Calculated properties

the gas-phase reaction Ge(dmp)2 → Ge(dmp) + dmp (dmp: 3-dimethylaminopropyl) was studied in a collision-limit estimate on ωB97M(2)//PBE0-D3(BJ) (remark: not checked against measurements), where its upper-bound log10 k(p→∞) at 200 °C, with k in s⁻¹ equals -9.9, its upper-bound log10 k(p→∞) at 300 °C, with k in s⁻¹ equals -4.4 and its upper-bound log10 k(p→∞) at 400 °C, with k in s⁻¹ equals -0.5.

Within DD-r²SCAN, As on Si's site next to F on O's site in alpha-quartz SiO2 (P3221) (in its lowest form at each charge) (remark: not checked against measurements) is found to have a lowest eigenvalue of the elastic dipole tensor in charge state 0 (positive for lattice expansion) of 2.2 eV, a second-largest principal component of the elastic dipole tensor for charge state 0 (positive if the defect expands the lattice) of 6.7 eV and a P1 in the 0 charge state (elastic dipole principal values ordered P1 ≥ P2 ≥ P3, positive for dilatation of the crystal) of 9.1 eV.

Within PBEsol on r²SCAN+rVV10 geometries, a shorted capacitor of tetragonal (P4mm) BaTiO3 (001) between Au(001) electrodes (16 cation planes thick, ending in TiO2 below and BaO above, fcc Au strained to fit the film, abrupt single-domain model, polarized toward the top interface) (remark: not checked against measurements; sensitive to the k-mesh; a band edge is near the Fermi level in r2SCAN+rVV10, so carriers may spill into the film) is found to have an out-of-plane internal field E_int in the film (positive if parallel to the polarization) of 0.5 MV/cm.

Within PBEsol (partly with r²SCAN force constants) + T-matrix and Boltzmann transport, phosphorus vacancies in GaP (+1 charge state, excluding phonon scattering by free carriers) (remark: the same calculation in r2SCAN missed its lab check on dopants that give free carriers; the defect's scattering is probably a little low; a lower structure may have been missed; this charge state may not be the stable one; rough, as an atom is too loosely held to be harmonic) is found to have a phononic thermal conductivity at 300 K with 1 × 10¹⁷ defects per cubic centimeter of 95.4 W/(m·K), a kL (300 K, defect conc. 1e18 cm⁻³) of 85.6 W/(m·K), a kL (300 K, defect conc. 1e19 cm⁻³) of 54.3 W/(m·K) and a phonon thermal conductivity at 300 K and a defect density of 1 × 10²⁰ cm⁻³ of 19.9 W/(m·K).

Within HSE06 on r²SCAN geometries, an O atom (bonded to 3 In and 1 Zn; 2.57 Å from the defect) at interstitial H (charge -1; as H on metal; nearest metals Ga at 1.6 Å, Zn at 1.8 Å, Ga at 2.9 Å, In at 3.0 Å and Ga at 3.2 Å) in glassy InGaZnO₄ (remark: such values missed their lab check; a learned potential made the glass; usually not the lowest form at this charge) is found to have a ¹⁷O quadrupolar coupling constant C_Q of -2.25 MHz.

Within ωB97M-V//ωB97X-D3(BJ), gaseous Al(OH)3 (name: trihydroxoaluminium) is found to have an energy change on structural relaxation of the cation after vertical ionization of -0.87 eV.

Within r2SCAN meta-GGA, the twin boundary in TaN (WC-type, twin plane (101̄1)) (remark: not checked against measurements) is found to have a grain boundary energy of 1.628 J/m^2 and an interface excess volume per area of 0.28 Å.

MoSi2 (I4/mmm) (C11b structure, in shear on (110) along [1-11], other stresses relaxed) was studied in r2SCAN meta-GGA, where its minimum eigenvalue of the acoustic tensor at 21% shear strain equals 49.0 GPa.